| Crystal | System | Theory | Remark | Result |
|---|---|---|---|---|
| a-Ta–Al–Bi–O (19.1 at.% Ta, 9.1 at.% Al, 4.2 at.% Bi and 67.6 at.% O) | - | r²SCAN+rVV10 | a learned potential made the glass | harmonic heat capacity at 500 K 0.384 kJ/(kg K); harmonic heat capacity at 600 K 0.399 kJ/(kg K) |
| a-Si–Y–Mg–O (18.1 at.% Si, 15.9 at.% Y, 3 at.% Mg and 63 at.% O) | - | a learned potential | - | density ρ 3.728 g/cc; number density 74.778 atoms/nm³; mean coordination of the cations 5.229 |
| a-Si–Mg–O–N (31.7 at.% Si, 5.2 at.% Mg, 52.4 at.% O and 10.7 at.% N) | - | HSE06 | a learned potential made the glass | calculated electronic band gap taking tail states into account 4.563 eV |
| a-Si–Na–O (27.5 at.% Si, 11.8 at.% Na and 60.8 at.% O) | - | r²SCAN+rVV10 | a learned potential made the glass | electronic dielectric constant εel 2.20; static dielectric constant ε0 5.58 |
| a-Sc–Y–O (20 at.% Sc, 20 at.% Y and 60 at.% O) | - | r²SCAN+rVV10 | a learned potential made the glass; this method failed its lab check; its conductivities tend to be low | Allen–Feldman thermal conductivity κAF at T = 100 K 0.513 W/mK; Allen–Feldman thermal conductivity κAF at T = 150 K 0.725 W/mK; Allen–Feldman thermal conductivity κAF at T = 200 K 0.869 W/mK; Allen–Feldman thermal conductivity κAF at T = 250 K 0.965 W/mK; Allen–Feldman thermal conductivity κAF at T = 400 K 1.11 W/mK; Allen–Feldman thermal conductivity κAF at T = 500 K 1.15 W/mK |
| a-La–Hf–Si–O–N (16.9 at.% La, 14 at.% Hf, 5.9 at.% Si, 59.4 at.% O and 3.8 at.% N) | - | r²SCAN+rVV10 | a learned potential made the glass | Cahill minimum lattice thermal conductivity at 300 K 0.78 W/mK; κ_min (Cahill-Pohl, high-T limit) 0.85 W/mK; longitudinal speed of sound 4.47 km/s; shear wave speed 2.31 km/s |
| CoP metallic glass (atomic ratio Co:P = 76:24) | - | r2SCAN | a learned potential made the glass; this method failed its lab check | lattice thermal conductivity κL at 300 K 0.83 W/mK |
| a-Ti–Ga–Ta–O (20 at.% Ti, 13 at.% Ga, 2.1 at.% Ta and 64.9 at.% O) | - | r²SCAN+rVV10 | a learned potential made the glass | density ρ 4.702 g/cc; Young modulus 117.810 GPa; average cation coordination 5.319; average bond distance 1.931 Å; formation energy E_f -2.841 eV atom⁻¹ |
| amorphous Ta2O5 | N on O's site, mean over sites | HSE06 | this method missed its lab check; a learned potential made the glass | 0 → +1 charge transition level above the valence band top, atoms fixed in the relaxed structure of charge state 0 0.29 eV; vertical defect level below Ec, charge state 0 to +1 4.62 eV; 0 → -1 charge transition level above the valence band top, atoms fixed in the relaxed structure of charge state 0 3.35 eV; vertical defect level below Ec, charge state 0 to -1 1.54 eV; -1 → 0 charge transition level above the valence band top, atoms fixed in the relaxed structure of charge state -1 0.67 eV; vertical defect level below Ec, charge state -1 to 0 4.21 eV |
| CoP metallic glass (atomic ratio Co:P = 81:19) | - | r2SCAN | a learned potential made the glass; some cells are partly ordered | harmonic heat capacity at 500 K 0.448 kJ/(kg K); harmonic heat capacity at 600 K 0.453 kJ/(kg K) |
| a-Ta–La–Al–O (24 at.% Ta, 4.3 at.% La, 2.1 at.% Al and 69.6 at.% O) | - | r²SCAN+rVV10 | a learned potential made the glass | density ρ 7.102 g/cc; Young modulus 84.546 GPa; average cation coordination 5.739; average bond distance 2.046 Å; formation energy E_f -3.136 eV atom⁻¹ |
| a-Al2SiO5 | nitrogen in an interstitial position (N_{i}), mean over sites | HSE06 | this method failed its lab check; a learned potential made the glass; HSE06 spreads holes too much in silica | effective correlation energy U for charge state 0 1.14 eV; effective correlation energy U for charge state -1 0.40 eV |
| a-La2O3 | germanium on the lanthanum site (Ge_{La}) | HSE06 | this method failed its lab check; a learned potential made the glass | standard deviation of the (+1/0) charge transition level above the VBM across sites 0.13 eV; standard deviation of the (0/-1) charge transition level above the VBM across sites 0.19 eV; standard deviation of the (+1/-1) charge transition level above the VBM across sites 0.15 eV |
| a-Si–Mg–O–N (32.6 at.% Si, 3.6 at.% Mg, 53.6 at.% O and 10.2 at.% N) | - | r²SCAN+rVV10 | a learned potential made the glass | electronic dielectric constant εel 2.55; static dielectric constant ε0 5.40 |
| a-Zn–In–Ga–O (18.8 at.% Zn, 13.1 at.% In, 11.8 at.% Ga and 56.2 at.% O) | - | r²SCAN+rVV10 | a learned potential made the glass; this method failed its lab check; its conductivities tend to be low | AF thermal conductivity at 300 K 0.796 W/mK; α(300 K) 0.302 mm²/s |
| a-SnAsTe (atomic ratio Sn:As:Te = 7:32:61) | - | r²SCAN with HSE06's shift | a learned potential made the glass | refractive index n at λ = 1550 nm 4.834 |
| amorphous In84Sn16 oxide | - | r²SCAN+rVV10 | a learned potential made the glass | harmonic heat capacity at 500 K 0.416 kJ/(kg K); harmonic heat capacity at 600 K 0.428 kJ/(kg K) |
| MnCoHf metallic glass (atomic ratio Mn:Co:Hf = 56:31:13) | - | r2SCAN | a learned potential made the glass; some cells are partly ordered | density ρ 8.37 g/cc |
| a-GeSiSe (atomic ratio Ge:Si:Se = 36:8:56) | - | HSE06 | a learned potential made the glass | calculated band gap Eg excluding band-tail states 1.968 eV |
| a-CaMgSi2O6 | titanium on the magnesium site (Ti_{Mg}), mean over sites | HSE06 | this method missed its lab check; a learned potential made the glass; HSE06 spreads holes too much in silica; only 3 of 6 sites gave a value | +1 → 0 charge transition level above the valence band top, atoms fixed in the relaxed structure of charge state +1 5.68 eV; vertical defect level below Ec, charge state +1 to 0 0.13 eV |
| a-Al–Zr–Ta–O (31.4 at.% Al, 5 at.% Zr, 1.9 at.% Ta and 61.8 at.% O) | - | r²SCAN+rVV10 | a learned potential made the glass; this method failed its lab check; its conductivities tend to be low | Allen–Feldman thermal conductivity κAF at T = 100 K 0.481 W/mK; Allen–Feldman thermal conductivity κAF at T = 150 K 0.762 W/mK; Allen–Feldman thermal conductivity κAF at T = 200 K 0.982 W/mK; Allen–Feldman thermal conductivity κAF at T = 250 K 1.15 W/mK; Allen–Feldman thermal conductivity κAF at T = 400 K 1.42 W/mK; Allen–Feldman thermal conductivity κAF at T = 500 K 1.51 W/mK |
| amorphous Bi68Nb20Ti12 oxide | - | r²SCAN+rVV10 | a learned potential made the glass; this method failed its lab check; its conductivities tend to be low | AF thermal conductivity at 300 K 0.575 W/mK; α(300 K) 0.274 mm²/s |
| a-GeSbSe (atomic ratio Ge:Sb:Se = 14:40:46) | - | r²SCAN with HSE06's shift | a learned potential made the glass; this method failed a lab check: Tauc gap, between like materials | calculated Tauc bandgap Eg 0.803 eV |
| amorphous W64B36 | - | r2SCAN | a learned potential made the glass | harmonic heat capacity at 100 K 0.0970 kJ/(kg K); harmonic heat capacity at 150 K 0.124 kJ/(kg K); harmonic heat capacity at 200 K 0.143 kJ/(kg K); harmonic heat capacity at 250 K 0.157 kJ/(kg K); harmonic heat capacity at 300 K 0.167 kJ/(kg K); harmonic heat capacity at 400 K 0.181 kJ/(kg K) |